Relaxed structures from a DFT study of these cases:
- perovskite SrTiO3 with 1 Ba for Sr and 1 Zr for Ti in 8 formula units; one quasi-random cell, stress-free
- perovskite BaZrO3; stress-free

They can include metastable forms, forms that only their symmetry keeps from distorting, and reference structures, such as a clean host or a free molecule. Many lattices were held, and may come from another functional. Learned potentials proposed many of the starting structures, and made any amorphous part.

A crystal, started in the perovskite structure (BaSr7Ti7ZrO24), relaxed in PBEsol with the lattice free:
{"group": "R3", "cell": {"a": 11.13, "c": 13.627}, "sites": [["Ba", "3a", 0, 0, 0.9957], ["O", "9b", 0.0084, 0.7407, 0.9946], ["O", "9b", 0.0085, 0.77, 0.4959], ["O", "9b", 0.0619, 0.8857, 0.1684], ["O", "9b", 0.072, 0.3993, 0.177], ["O", "9b", 0.0801, 0.1659, 0.668], ["O", "9b", 0.0959, 0.4227, 0.6757], ["O", "9b", 0.1684, 0.0573, 0.3417], ["O", "9b", 0.1686, 0.0873, 0.8324], ["Sr", "3a", 0, 0, 0.4965], ["Sr", "9b", 0.0086, 0.5056, 0.4937], ["Sr", "9b", 0.1694, 0.8286, 0.3283], ["Ti", "3a", 0, 0, 0.7429], ["Ti", "9b", 0.0033, 0.5002, 0.2414], ["Ti", "9b", 0.0034, 0.5009, 0.7436], ["Zr", "3a", 0, 0, 0.2496]]}

A crystal, started in the perovskite structure (BaSr7Ti7ZrO24), relaxed in r2SCAN+rVV10 with the lattice free:
{"group": "R3", "cell": {"a": 11.15, "c": 13.652}, "sites": [["Ba", "3a", 0, 0, 0.9959], ["O", "9b", 0.0077, 0.7416, 0.995], ["O", "9b", 0.0082, 0.768, 0.4961], ["O", "9b", 0.0648, 0.8884, 0.168], ["O", "9b", 0.0738, 0.402, 0.176], ["O", "9b", 0.0808, 0.1656, 0.6677], ["O", "9b", 0.0936, 0.421, 0.6749], ["O", "9b", 0.1688, 0.0866, 0.832], ["O", "9b", 0.169, 0.0605, 0.3409], ["Sr", "3a", 0, 0, 0.4975], ["Sr", "9b", 0.0078, 0.5052, 0.4944], ["Sr", "9b", 0.1696, 0.8294, 0.3292], ["Ti", "3a", 0, 0, 0.7432], ["Ti", "9b", 0.0031, 0.5009, 0.744], ["Ti", "9b", 0.0035, 0.5005, 0.2418], ["Zr", "3a", 0, 0, 0.2497]]}

A crystal, started in the perovskite structure (BaSr7Ti7ZrO24), relaxed in LDA with the lattice free:
{"group": "R3", "cell": {"a": 11.027, "c": 13.475}, "sites": [["Ba", "3a", 0, 0, 0.9964], ["O", "9b", 0.0084, 0.7401, 0.9932], ["O", "9b", 0.0085, 0.7709, 0.4945], ["O", "9b", 0.06, 0.8834, 0.1681], ["O", "9b", 0.0713, 0.3977, 0.1768], ["O", "9b", 0.0801, 0.1661, 0.6671], ["O", "9b", 0.0969, 0.4229, 0.6754], ["O", "9b", 0.1682, 0.0873, 0.8315], ["O", "9b", 0.1684, 0.0552, 0.3414], ["Sr", "3a", 0, 0, 0.4972], ["Sr", "9b", 0.0093, 0.5055, 0.4948], ["Sr", "9b", 0.1697, 0.8282, 0.3292], ["Ti", "3a", 0, 0, 0.7444], ["Ti", "9b", 0.0022, 0.5004, 0.7448], ["Ti", "9b", 0.0034, 0.5004, 0.243], ["Zr", "3a", 0, 0, 0.2497]]}
